{"formula": "amorphous Al2O3 with 7.2 OH per nm²", "case": "surface Al atom (bonded to 4 O, and to O of the adsorbate; 1.8 Å below the adsorbate-free surface's top heavy atom) beside reacted CF3COOH (split into C2F3O2 (on Al) and H (on O)), coverage 0.90 per nm²", "xc": "PBEsol ΔSCF on r2SCAN+rVV10 geometries", "remark": "its lab check passed, but had no case like this; one small patch, and a learned potential made the glass; the surface is metastable, as it has a lower form; its calibration, in a metal, may not carry over; other products may be lower", "Al 2p3/2 core ionization energy (relative to the vacuum level of the surface with no adsorbate, calibrated using one experimental peak) [eV]": 79.42}